Calculated properties

DFT-r2SCAN predicts that Hf4Zr2C3O2 (C2) has a formation enthalpy of -1.7 eV/atom. HSE03 predicts that the (10-10) surface of MgScPt (P-62m) (18.4 Å film) has a calculated energy gap of 0.0 eV. HISS predicts that the Cl_S defect in NbMo3SSe7 (P3m1) (1 in 4) has a DOS near EF (about ±0.4 eV) of 0.189 states/eV per atom. r²SCAN+SOC gives the Au_Pt defect (site 1 of 5) in Pt7Ag5 (Pmm2) (1 in 21) a DOS near EF (about ±0.4 eV) of 0.648 states/eV per atom.